Ge3Se5O [P1]
functional: GGA-PBEsol
formation enthalpy: -0.36 eV atom⁻¹

OsSi2 [Cmce]
functional: r2SCAN+rVV10
formation enthalpy: -0.48 eV atom⁻¹
expt.: formation enthalpy = -0.3963 eV/atom

orthorhombic Li5NBr2 [Immm]
functional: optB88-vdW
remark: doubtful: it includes the strain energy of another functional's geometry
formation enthalpy: -1.23 eV atom⁻¹

TiTa5W6 [Immm]
functional: GGA-PBEsol
formation enthalpy: -0.07 eV atom⁻¹

Zr2WVC4 [R3m]
functional: r²SCAN
formation enthalpy: -0.59 eV atom⁻¹

Fe3CoNi12 [P4/mmm]
functional: r²SCAN
formation enthalpy: -0.09 eV atom⁻¹

TiTaNiAu [P4mm]
functional: GGA-PBEsol
formation enthalpy: -0.35 eV atom⁻¹

MoPd2 [Cmcm]
functional: SOGGA
remark: doubtful: it includes the strain energy of another functional's geometry
formation enthalpy: -0.13 eV atom⁻¹